HISS gives the Y_Hf-H_i complex in m-hafnium(IV) oxide (net spin 1 μB at charge +1 and 0 μB at charge 0) (remark: from an extrapolated curve; such values missed their lab check) a relaxation energy (charge +1, from the geometry of charge 0) of 1.36 eV and a Huang Rhys factor (charge +1, from the geometry of charge 0) of 44.

rev-vdW-DF2//r2SCAN+rVV10 predicts that the reaction O-SiH2(NHtBu)* + N2O → O-SiH(NHtBu)(OH)* + N2 (oxidant's insertion; following O-H* + SiH2(NHtBu)2 → O-SiH2(NHtBu)* + tBuNH2; the grafted Si is bonded to one O of the surface) on hydroxylated α-cristobalite SiO2(101) (single silanols, 4.9 OH/nm²) (1.63 nm² cell) (remark: not checked against measurements; a lower path may exist) has an activation barrier (from the adsorbed state) of 1.91 eV, a transition-state energy (relative to the separated reactants) of 1.66 eV, a reverse barrier (from the adsorbed products) of 5.72 eV and an overall barrier (largest rise from any state to a later one, desorption included) of 1.91 eV.